## Fe on In's site with added H near the interface of amorphous HfO2 on amorphous In2O3, 3.0 Å into the amorphous In2O3 from interface 1
r²SCAN results
remark: one site in one model; not checked against measurements
Eb(H) referenced to H interstitial 4.9 Å inside a-In2O3, bound > 0, EF = EC of a-In2O3: 0.21 eV